{"formula": "AlMe3 adsorbed on amorphous Al2O3 with 7.2 F per nm²", "case": "coverage 0.90 per nm², intact", "xc": "RPBE-D3//r²SCAN+rVV10", "remark": "not checked against measurements; partly dissociated, with a bond stretched by over 18%; one small patch, and a learned potential made the glass; the surface is metastable, as it has a lower form; at best metastable, as a reacted form is lower in r2SCAN+rVV10; a bond of the surface opens", "adsorption energy referenced to ½ (AlMe3)2 [eV]": -0.91}
{"formula": "monoclinic zirconium dioxide", "sg": "P2₁/c", "case": "Sn interstitial, in the lowest form on its migration path", "xc": "DFT-PBEsol", "remark": "a rival form or path lies close; not checked against measurements", "defect relaxation volume for q = 0 [Å³]": 21.0}
{"formula": "bare Pnma-NiSi(010) (shortest cell edge along b)", "case": "O atom (bonded to Ru, and to Ni of the surface) of intact adsorbed RuO4, coverage 0.89 per nm²", "xc": "PBEsol ΔSCF on r²SCAN+rVV10 geometries", "remark": "its lab check passed, but had no case like this; the thin slab distorts; the surface is metastable, as it has a lower form; partly dissociated, with a bond stretched by over 18%; at best metastable, as a reacted form is lower", "binding energy of the O 1s photoemission line (zero at the Fermi level, calibrated using one measured line) [eV]": 529.49}
{"formula": "dissociation of adsorbed CHCCHCHCHC into adsorbed CCHCHCHC and adsorbed CH on the Ru/Si-terminated (110) surface of CsCl-type RuSi", "xc": "harmonic transition-state theory on optB88-vdW//rev-vdW-DF2", "remark": "the same calculation in rev-vdW-DF2 missed its lab check on barriers; the barrier may be too low, as DFT didn't follow the whole path", "lg(k_fwd/s⁻¹) at 200 °C": -3.0, "lg(k_fwd/s⁻¹) at 300 °C": -0.1, "lg(k_fwd/s⁻¹) at 400 °C": 1.8, "common logarithm of the rate constant of the back reaction in s⁻¹ per site, at 300 °C and unit coverages": 4.5}
{"formula": "amorphous In-Ga oxide (In:Ga = 1:1)", "case": "O atom (bonded to 1 In and 2 Ga; 2.75 Å from the defect) at an O vacancy (charge 0; the missing O was bonded to 3 In; nearest metals In at 1.8 Å, In at 2.0 Å, In at 2.0 Å, Ga at 3.2 Å and In at 3.6 Å)", "xc": "DFT-r2SCAN", "remark": "such values missed their lab check; a learned potential made the glass", "oxygen-17 quadrupolar coupling C_Q [MHz]": 6.38, "asymmetry η_Q of the quadrupole coupling tensor": 0.31}
{"formula": "I atom transfer from adsorbed Al(CH₃)₂I to the Al-terminated Al₃Ti(110) surface, leaving Al(CH₃)₂*", "xc": "harmonic transition-state theory on RPBE//rev-vdW-DF2", "remark": "no saddle, as the path falls straight to the products; further bonds break past the saddle", "common logarithm of the rate constant of the back reaction in s⁻¹ per site, at 300 °C and unit coverages": 10.0, "log10 of the reaction probability per incident gas molecule at 300 °C": -2.6}
{"formula": "gaseous [BH2(SMe)]2", "xc": "PBE0-D3(BJ)", "B-L bond length (L bound through H) [angstrom]": 1.200, "d_min(B-S), central atom to ligand [angstrom]": 1.943, "largest B-S separation between central B and a ligand S [angstrom]": 1.958, "IAO partial charge of the central B atom [e]": -0.40, "Bader partial charge on the B centre [e]": 1.73, "interatomic distance between the two central atoms [angstrom]": 2.563}
{"formula": "bimolecular gas-phase insertion step SiH₂ + WF₆ → W(SiH₂F)F₅", "xc": "r²SCAN-D4//ωB97X-D3(BJ)", "remark": "the same calculation in ωB97M-V missed its lab check on transition metals' reaction enthalpies", "enthalpy of reaction at 298 K [kJ mol⁻¹]": -200.8}